DFT results

According to r2SCAN, BaLaTiN$_3$ in P2$_1$/c has a net moment of 0.00 μB/atom.

At the r²SCAN+rVV10 level, chalcopyrite MgSiAs$_2$ shows a net moment of 0.00 μB/atom.

According to r²SCAN0, Mg15BeO16 in Cm has a net moment of 0.00 μB/atom.

According to r2SCAN, Zr in I4/mcm has a net moment of 0.00 μB/atom.

At the r2SCAN level, Ca$_2$Nb$_3$Ge$_4$ in P2$_1$/c shows a net moment of 0.00 μB/atom.

At the r2SCAN level, LiVO2(OH)2 in P21 shows a net moment of 0.00 μB/atom.

According to r2SCAN, La$_7$Se$_{10}$ in Cc has a net moment of 0.00 μB/atom.

At the r²SCAN+rVV10 level, MgZnI$_4$ in Pnma shows a net moment of 0.00 μB/atom.

At the r²SCAN+rVV10 level, BiIn$_4$Te$_3$ in R-3m shows a net moment of 0.00 μB/atom.

At the r2SCAN level, Sc$_4$Hf$_3$O$_{12}$ in P-1 shows a net moment of 0.00 μB/atom.

At the r²SCAN+rVV10 level, orthorhombic Cs2CuGaAs2 in Ibam, orthorhombic shows a net moment of 0.00 μB/atom.

According to r²SCAN+rVV10, Ra$_9$Hg$_2$Se$_9$ in I4/mmm has a net moment of 0.00 μB/atom.

According to r2SCAN, MgTiS$_2$ in P6$_3$/mmc has a net moment of 0.00 μB/atom.

At the r2SCAN level, Pr$_3$Nd$_2$Ge$_3$ in P6$_3$/mcm (remark: 4f moments left out; the magnetic order is undecided) shows a net moment of 0.09 μB/atom.

At the PBEsol level, ScRe4Si2 in P42/mnm shows a net moment of 0.00 μB/atom.

According to r²SCAN+D4, Ge3I4Br2 in P-3m1 has a net moment of 0.00 μB/atom.

At the r2SCAN level, LaP$_3$N$_6$ in Pa-3 shows a net moment of 0.00 μB/atom.

According to r2SCAN, Pa$_2$Ta$_4$Al$_7$ in R-3m has a net moment of 0.19 μB/atom.

At the r2SCAN level, YScSe3 in R3c shows a net moment of 0.00 μB/atom.

According to r2SCAN, Ag3Zn in P-6m2 has a net moment of 0.00 μB/atom.

According to r²SCAN+rVV10, AuO$_2$ in Pnma has a net moment of 0.00 μB/atom.

At the r²SCAN+rVV10 level, Cs4Hg2Br3 in P4/mmm shows a net moment of 0.00 μB/atom.

At the r2SCAN level, GdBiO$_3$ in Ama2 (remark: the magnetic order is undecided) shows a net moment of 0.00 μB/atom.

At the r2SCAN level, NaLi$_2$VSi$_4$O$_{12}$ in P-1 shows a net moment of 0.00 μB/atom.